beta-Cu₂As₂O₇ by r2SCAN meta-GGA => calculated density 4.27 g cm⁻³, energy relative to competing phases 42 meV/atom, cohesive energy 4.11 eV per atom; vs experiment: Cu2As2O7 (monoclinic): density 4.67 g/cm³
orthorhombic Co1 Ge2 Ir1 (Pmn2₁) by r2SCAN meta-GGA => calculated density 11.41 g cm⁻³, energy relative to competing phases 45 meV/atom, cohesive energy 5.10 eV per atom, DOS at the Fermi level 0.48 per eV per atom
orthorhombic N1 O1 P1 (I2₁2₁2₁) by r²SCAN+rVV10 => calculated density 2.78 g cm⁻³, energy relative to competing phases -57 meV/atom, cohesive energy 5.05 eV per atom
orthorhombic K2 Ru1 Sb2 (Ibam) by r2SCAN meta-GGA => calculated density 4.03 g cm⁻³, energy relative to competing phases 152 meV/atom, cohesive energy 2.93 eV per atom, DOS at the Fermi level 0.52 per eV per atom
monoclinic Bi2 Ga1 In1 O6 (Pm) by r²SCAN+rVV10 => calculated density 8.13 g cm⁻³, energy relative to competing phases 51 meV/atom, cohesive energy 4.39 eV per atom
tetragonal In4 Ir1 (P4/mmm) by r2SCAN meta-GGA => calculated density 8.82 g cm⁻³, energy relative to competing phases 38 meV/atom, cohesive energy 3.53 eV per atom, DOS at the Fermi level 0.45 per eV per atom
triclinic Li3 O10 V7 (P1) by r²SCAN+U => calculated density 4.85 g cm⁻³
monoclinic Cr3 Li1 O8 (C2/m) by r²SCAN+U => calculated density 3.44 g cm⁻³, energy relative to competing phases -9 meV/atom
rhombohedral La1 Rh1 Te1 (R3m) by r2SCAN meta-GGA => calculated density 8.22 g cm⁻³, energy relative to competing phases 21 meV/atom, cohesive energy 5.15 eV per atom, DOS at the Fermi level 0.131 per eV per atom
zircon-type HoCrO₄ by r²SCAN+U => calculated density 6.01 g cm⁻³, energy relative to competing phases -14 meV/atom
rhombohedral Ca1 Mg4 O5 (R-3m) by r2SCAN meta-GGA => calculated density 3.56 g cm⁻³, cohesive energy 5.27 eV per atom
orthorhombic B6 Os2 Ta1 (Cmcm), nonmagnetic calculation by r2SCAN meta-GGA => calculated density 12.38 g cm⁻³, cohesive energy 7.19 eV per atom, DOS at the Fermi level 0.22 per eV per atom